{"formula": "tetragonal Y₂Co₂In", "sg": "P4/mbm", "xc": "PBEsol", "elastic-constant Debye temperature TD [K]": 298.0}
{"formula": "cubic Sc₆In₂N", "sg": "Fm-3m", "xc": "r2SCAN+SOC", "density of states within about 0.2 eV of the Fermi energy [states/eV per atom]": 0.975}
{"formula": "cubic Ti₃Ni", "sg": "Pm-3n", "case": "substitutional cobalt on the nickel site, 1 in 8", "xc": "r2SCAN+rVV10", "ΔE_sub [eV]": 0.46}
{"formula": "tetragonal La₂MnRh₄Ge₃", "sg": "P-4m2", "case": "neutral missing lanthanum atom, 30-atom cell, from the pure elements", "xc": "PET-OMat-S (machine-learned potential)", "remark": "not the ground state", "energy of formation [eV]": 3.93}